Computed values

optB86b-vdW gives antimony monoiodide (space group C2/m) a net magnetization of 0.00 Bohr magnetons per atom.
r2SCAN predicts that KSe2Y (space group P63/mmc) has a net magnetization of 0.00 Bohr magnetons per atom.